MgSiN2 [R-3m], (11-20) surface, 8.5 Å film; DFT-PBE (remark: doubtful: it includes the strain energy of another functional's geometry); surface energy γ 2.0 J m-2
W3MoSi8 [Cmmm, orthorhombic], (010) slab, thickness t = 7.8 Å; MACE-MPA-0 (machine-learned potential); surface energy γ 2.3 J m-2
Mg2CdZnO4 [P3m1, trigonal], (11-20) slab, thickness t = 6.7 Å; DFT-PBE; surface energy γ 0.9 J m-2
technetium(IV) oxide (TcO2) [P21/c, monoclinic], (010) slab, thickness t = 7.1 Å; revPBE; surface energy γ 1.4 J m-2
WRuO4 [Cmmm, orthorhombic], (010) slab, thickness t = 3.4 Å; DFT-PBE (remark: doubtful: it includes the strain energy of another functional's geometry); surface energy γ 0.7 J m-2
AgCu2Sn [Pmn21, orthorhombic], (100) slab, thickness t = 8.9 Å; PET-OMAD-S (machine-learned potential); surface energy γ 0.9 J m-2
lithium metatantalate (LiTaO3) [Cmcm, orthorhombic], (010) slab, thickness t = 3.8 Å; PW91 (remark: doubtful: it includes the strain energy of another functional's geometry); surface energy γ 3.1 J m-2
Al2Cu [C2/m, monoclinic], (001) slab, thickness t = 9.0 Å; EAM (force field); surface energy γ 1.1 J m-2
ScAlN2 [C2/m, monoclinic], (010) slab, thickness t = 6.0 Å; BLYP (remark: doubtful: it includes the strain energy of another functional's geometry); surface energy γ 2.2 J m-2
In3PAsSb [Imm2, orthorhombic], (100) slab, thickness t = 8.7 Å; DFT-PBEsol; surface energy γ 0.5 J m-2
Sc2Ta2GaAs [F222, orthorhombic], (110) slab, thickness t = 4.5 Å; PET-OMAD-S (machine-learned potential); surface energy γ 1.7 J m-2
HfTiC2 [P4/mmm, tetragonal], (110) slab, thickness t = 8.9 Å; DFT (LDA) (remark: doubtful: it includes the strain energy of another functional's geometry); surface energy γ 2.0 J m-2
wurtzite zinc monoxide, (10-10) slab, thickness t = 11.4 Å; RPBE (remark: doubtful: it includes the strain energy of another functional's geometry); surface energy γ 0.7 J m-2
IrNiSi2 [Pmn21, orthorhombic], (100) slab, thickness t = 7.0 Å; DFT-PBE; surface energy γ 2.0 J m-2
rock-salt LiCl [Fm-3m], (110) surface, 20.0 Å film; PBE+D3(BJ) (remark: doubtful: it includes the strain energy of another functional's geometry); surface energy γ 0.5 J m-2
AlInO3 [R3c, rhombohedral], (11-20) slab, thickness t = 7.8 Å; DFT-PBE; surface energy γ 1.2 J m-2
BaFe2PAs [I4mm, tetragonal], (100) slab, thickness t = 7.8 Å; revPBE (remark: doubtful: it includes the strain energy of another functional's geometry); surface energy γ 1.2 J m-2
HfSnO4 [P21/m, monoclinic], (010) slab, thickness t = 3.4 Å; DFT-PBEsol; surface energy γ 1.0 J m-2
AuAg3 [R-3m, rhombohedral], (11-20) slab, thickness t = 7.2 Å; EAM (force field); surface energy γ 1.1 J m-2
Sc3InN4 [P4/mmm, tetragonal], (110) slab, thickness t = 6.8 Å; DFT (LDA) (remark: doubtful: it includes the strain energy of another functional's geometry); surface energy γ 1.4 J m-2
ZrWC2 [P-6m2, hexagonal], (11-20) slab, thickness t = 9.1 Å; optB88-vdW (remark: doubtful: it includes the strain energy of another functional's geometry); surface energy γ 2.7 J m-2
WGeSi [I4mm, tetragonal], (100) slab, thickness t = 8.2 Å; DFT-PBE; surface energy γ 2.2 J m-2
Ta2ZrN3 [P-62m, hexagonal], (10-10) slab, thickness t = 18.3 Å; DFT (r2SCAN); surface energy γ 3.0 J m-2
clinopyroxene magnesium metagermanate [C2/c, monoclinic], (001) slab, thickness t = 10.3 Å; DFT-PBE; surface energy γ 1.2 J m-2
wurtzite InAs [P63mc], (10-10) surface, 14.9 Å film; PBEsol+D3; surface energy γ 0.6 J m-2; vs experiment: InAs (F-43m): surface energy = 0.43 J/m² (single crystal, (110) face, indentation)
magnesium metavanadate (MgV2O6) [C2/m, monoclinic], (010) slab, thickness t = 6.9 Å; DFT-PBEsol (remark: doubtful: it includes the strain energy of another functional's geometry); surface energy γ 0.5 J m-2
Ba2SnPbO6 [I4/m, tetragonal], (100) slab, thickness t = 8.9 Å; DFT-PBEsol; surface energy γ 1.0 J m-2
InScO3 [P3m1, trigonal], (11-20) slab, thickness t = 8.4 Å; DFT (r2SCAN); surface energy γ 1.4 J m-2
HfTiGeSi3 [C2, monoclinic], (100) slab, thickness t = 4.3 Å; DFT-PBE; surface energy γ 1.4 J m-2
B2NP [R3m, rhombohedral], (11-20) slab, thickness t = 5.8 Å; DFT-PBEsol; surface energy γ 0.2 J m-2
CoAgCu3 [Imm2, orthorhombic], (010) slab, thickness t = 7.2 Å; DFT-PBEsol; surface energy γ 1.7 J m-2
WMoN2 [Pmm2, orthorhombic], (110) slab, thickness t = 5.0 Å; PET-OMAD-S (machine-learned potential); surface energy γ 1.8 J m-2